Calculated properties

Compound	Symmetry	System	Theory	Remark	Result
Al2Si4O10(O2)	P-1	-	r2SCAN+rVV10	-	K0 56 GPa
Mn3Al4Ge2	Fdd2	(310) face	r²SCAN	-	E_surf 1.19 J/m^2
Ca2Y3N4	R-3m	-	GGA-PBEsol	-	K0 79 GPa
SmHgMo2O8	P-1	-	r2SCAN+rVV10	4f moments left out	total magnetic moment per atom 0.00 Bohr magnetons per atom
Sn3SbTe2	Immm	-	r2SCAN+rVV10	-	volume per atom 30.3 Å³/atom
CuBe2BSe4	I-42m	(102) face	r²SCAN	-	E_surf 0.48 J/m^2
POF3	P-3m1	-	BSE on r2SCAN	-	P K-edge linear dichroism 1.59 Mb; energy of the first P K-edge peak below the conduction band minimum (BSE) 4.5 eV
Li3Zr3Rh3Sn2Si	Imm2	-	r2SCAN+rVV10	-	total magnetic moment per atom 0.00 Bohr magnetons per atom
Sc2SnS5	C2/m	-	r²SCAN	-	volume per atom 23.0 Å³/atom
Rb6PdGe4Cl24	C2/m	(11-6) face	r2SCAN+rVV10	perhaps lowered by a distortion	E_surf 0.16 J/m^2
Cs2Te2S	P21	-	DD-RSH-CAM with spin-orbit coupling	-	offset of the lowest direct gap above the band gap calculated with DD-RSH-CAM 0.06 eV
Ni3Ge	P63/mmc	-	r²SCAN	-	shear modulus of elasticity 73 GPa; Young's modulus E 197 GPa
CdSc2S4 thiospinel	-	-	r2SCAN+rVV10 with independent particles and HSE06's gap	-	spread in the absorption edge across light polarizations 0.00 eV; high-frequency dielectric constant ε∞ in the independent-particle approximation 6.23; photovoltaic efficiency limit for an absorber thickness of 500 nm 15.7 %; optical absorption coefficient α at 589 nm 0.89 per μm
NaCoGe2O6	P-31m	-	r²SCAN	-	total magnetic moment per atom 0.00 Bohr magnetons per atom
LiAgCuAlSe4	I-4	-	r2SCAN+rVV10	-	K0 52 GPa
Cs2SmReN4	Pmn21	-	DD-r2SCANH	4f levels left out	minimum direct energy gap less the fundamental gap with the dielectric-dependent hybrid DD-r²SCANH 0.01 eV